Computed values

According to EAM (force field), Zr2Co2NiPd [#12] has a minimum optical phonon frequency ω_min at the Γ point (imaginary modes negative) of 73.09 cm^-1. At the HSE06 level, Ga3NP2 [#44] shows a calculated direct gap Eg,dir of 1.224 eV. According to r²SCAN+D3(BJ), CdThBr6 [#12] (remark: without LO-TO splitting) has a top zone-centre optical mode of 193 cm^-1. At the HSEsol level, B2 PdAl (+3.38% [110]/[001] shear strain) shows a minimum optical phonon frequency ω_min at the Γ point (imaginary modes negative) of 216.7 cm^-1. According to r²SCAN+D3(BJ)-ATM, 1T-titanium disulfide (+3.38% [11-20]/[1-100] shear strain) has an average DOS within approximately ±0.2 eV of the Fermi level of 0.069 states/eV per atom, a strain energy per atom of 4.221 meV/atom and a shearing stress of 2.069 GPa. At the r2SCAN level, FeMn2Pt2Ni4 [#71] (remark: not the ground state) shows a magnetic moment of 1.55 μB per atom. According to HSE06, Rb2LiIrBr6 [#164] has a calculated energy band gap of 3.15 eV. According to HSE12, CV2 [P-3m1] (+3% uniaxial strain along [0001]) (remark: without LO-TO splitting) has a top zone-centre optical mode of 702 cm^-1. At the PBEsol level, GeSi6C [R3m] (at 15 GPa) (remark: without LO-TO splitting) shows a top zone-centre optical mode of 801 cm^-1. According to r2SCAN, Ti5NbC2N4 [Amm2] has a formation energy of -1.07 eV/atom. According to PBEsol, ordered Cd0.875Hg0.125S [#156] has an elastic Debye temperature θD of 208.8 K. According to PBEsol, HgBiOSe [#5] has a calculated direct gap Eg,dir of 1.350 eV.